Computed values

| formula | symmetry | functional | mass per unit volume [g/cm³] | energy relative to competing phases [meV per atom] | energy of cohesion [eV atom⁻¹] | Fermi-level density of states [per eV per atom] |
|---|---|---|---|---|---|---|
| Ir₂NbTi₃ | Pmmm, #47 | r2SCAN | 11.03 | 66 | 6.46 | 0.70 |